| compound | space group | system | method | remark | ω_max(Γ) [cm^-1] |
|---|---|---|---|---|---|
| Ga2AlAs2Bi | I-4m2, #119 | - | PBE | without LO-TO splitting | 332 |
| NaMgAlO3 | C2/c, #15 | - | PBEsol | without LO-TO splitting | 889 |
| Zn2STe | P3m1, #156 | -2.25% biaxial (11-20) strain at constant perpendicular cell length | LDA | without LO-TO splitting | 335 |
| KScTi2O6 | P4/mmm, #123 | - | MACE-MPA-0 (machine-learned potential) | without LO-TO splitting | 859 |